## Ta7Ba8O24 in P3m1, no. 156
r2SCAN results
heat of formation: -3.2 eV per atom

## CuAl2-type Ta2Ni in I4/mcm
r2SCAN+rVV10 results
heat of formation: -0.3 eV per atom

## Mo9O26 in P2/c, no. 13
r2SCAN+U results
heat of formation: -1.9 eV per atom
observed: Mo9O26 (phase not stated): formation enthalpy -6585.8 kJ/mol (298 K)

## NaMn3C4O12 in R32, no. 155
r2SCAN+U results
heat of formation: -1.8 eV per atom